DFT results

SiH₂N(C(CH₃)(NCH₃))(CH₃)* → SiHN(C(CH₃)(NCH₃))(CH₃)* + H* on the Si-terminated CoSi₂(111) surface
functional: rev-vdW-DF2
remark: not checked against measurements
reaction energy relative to isolated adsorbed species, without coadsorbate interactions: 0.00 eV

amorphous In-Ga-Zn-O (In:Ga:Zn = 3:1:2), Ga atom (bonded to 5 O; 3.82 Å from the defect) at an O vacancy (charge +2; the missing O was bonded to 3 In and 1 Zn; nearest metals In at 2.4 Å, In at 2.5 Å, In at 2.6 Å, Zn at 2.8 Å and In at 3.5 Å)
functional: HSE06 on r²SCAN geometries
remark: such values missed their lab check; a learned potential made the glass
quadrupole interaction constant C_Q of the ⁷¹Ga nucleus: -13.8 MHz

asymmetric 35.4° grain boundary (1 -4 1)/(-11 -4 5) (Σ27) in CsCl-type ScAl
functional: PBEsol + Landauer transport
remark: the same calculation in r2SCAN missed its lab check on pure metals' clean boundaries; a lower structure may exist; may depend on the cell's size
resistance–area product (RA): 4.04 fΩ m²
⟨R⟩ for electrons impinging from the (1 -4 1) grain: 60.4 %
⟨R⟩ for electrons impinging from the (-11 -4 5) grain: 60.6 %
area-normalized Landauer conductance: 0.1496 ×10¹⁵ S/m²

hydrogenated amorphous silicon carbide (SiC:H) with 42% H (modelled as Si40C44H60), reaction Si-CH3 + HF → Si-F + CH4 of one molecule with one Si-CH3 bond, at one 1.89 Å bond picked for a low product, with the attacked Si bonded to 4 C, and the leaving C to 3 H and 1 Si at angles of 104°, 109° and 122° to the bond
functional: PBE0-D3(BJ) on r²SCAN+rVV10 geometries
remark: the same calculation in r2SCAN+rVV10 missed its lab check on reaction energies; the glass is a bond-switching model
E_products − E_reactants (free molecule and empty glass as reactants, byproduct removed to the gas phase): -1.68 eV

gas-phase reaction Ti(C5Me5)(NEt2)3 → Ti(C5Me5)(NEt2)2 + NEt2
functional: r²SCAN-D4//PBE0-D3(BJ)
remark: not checked against measurements
bond strength as the dissociation enthalpy at T = 298 K: 240.1 kJ mol⁻¹

Cu₂O(100) with 5.6 bridging OH per 100 Å² (model for the native oxide on copper), reaction OH* + H2 → H* + H2O, 1.43 nm² cell
functional: r²SCAN+rVV10
remark: this method missed its lab check on barriers
barrier height measured from the adsorbed state: 1.02 eV
ETS relative to the separated reactants: 0.94 eV

dangling bond of Si3≡C• type near the SiO₂ interface with both polar faces of 4H-SiC (model 2), 0.8 Å into the 4H-SiC from interface 2, the C face, (000-1), of 4H-SiC against SiO2, total charge 0, reaction: C• + H2 → C-H + H
functional: LC-ωPBE
remark: one path at one site in one model; the same calculation in HSE06 missed its lab check
forward activation energy: 0.99 eV
Ea,rev: 0.93 eV
energy difference between final and initial states, E_f − Ei: 0.06 eV

cubic Al [Fm-3m, #225], under a constant hydrostatic pressure of 4 GPa, in tension along [100], other stresses relaxed, stress and strain counted from the hydrostatic state
functional: DFT (r2SCAN)
ΔV/V0 at 15% tensile strain: 7.9 %
ΔV/V0 at 17.5% tensile strain: 9.5 %

Cu(111) with a terrace I coverage of 1.1 nm⁻², etch step *CuI + *I → CuI2(g) (the Cu is an adatom, and takes I from the terrace), 0.88 nm² cell
functional: r²SCAN+rVV10
copper-iodine distance in the transition-state geometry, for the bond that forms: 3.45 angstrom
length of the shortest of 3 scissile Cu-I bonds in the transition-state geometry: 2.68 angstrom
Cu–I separation at the saddle point (longest of 3 bonds broken in the reaction): 2.70 angstrom
ω_imag at the TS, lower bound on its absolute value: 42 cm⁻¹

IrAl [Pm-3m], antiphase boundary on (110), with a shift of 1/2[1-11], after sliding sideways from the ideal structure
functional: DFT (r2SCAN)
remark: rough
dilatation normal to the fault plane: 0.19 angstrom

the reaction CCH2CH2CH(O)CHC* + O* → CCH2CHCH(O)CHC* + OH* on Ru(0001)
functional: harmonic transition-state theory on r²SCAN+rVV10//rev-vdW-DF2
remark: the same calculation in rev-vdW-DF2 missed its lab check on barriers
log10(kf/s⁻¹) at 200 °C, per site at unit coverages: -10.8
log10(kf/s⁻¹) at 300 °C, per site at unit coverages: -6.5
log10(kf/s⁻¹) at 400 °C, per site at unit coverages: -3.5
log10 of the reverse rate constant in s⁻¹ at 300 °C, per site at unit coverages: 3.1

a-HfO₂ with a surface OH coverage of 6.7 per nm², reaction Hf(NMe2)4 → HfC8H24N4(H)* (in which the surface's O-H bond parts, with what it took from the surface in brackets; Hf(NMe2)4 = tetrakis(dimethylamido)hafnium) at a full inhibitor layer of trimethoxy(phenyl)silane (bound by SiPh(OMe)3 + H* → SiC8H11O2* + CH4O; 2.5 per nm²), less one molecule per cell,, 1.19 nm² cell
functional: ωB97M-V//r²SCAN+rVV10
remark: not checked against measurements; a product has no bond to the surface, and might desorb; one patch of a glass that a learned potential made; the reference layer relaxed to a lower form
reaction energy from the separated reactants to the adsorbed products: -0.63 eV